Task: estimate the r2SCAN+D3(BJ) result for Al on the Ga site in Ga2S2Se in I41md (1-in-12 replacement).
Answer: calculated largest eigenvalue gap in the neighborhood of the Fermi level 2.948 eV and calculated E_gap (HOMO-LUMO) 2.948 eV

Task: estimate the TPSSh result for a neutral Li vacancy in Li2HgBr4 in P-42m (28-atom cell).
Answer: calculated largest eigenvalue gap in the neighborhood of the Fermi level 2.632 eV, calculated E_gap (HOMO-LUMO) 0.000 eV, total magnetic moment per cell 1 μ_B and highest spin moment of any atom 0.142 μ_B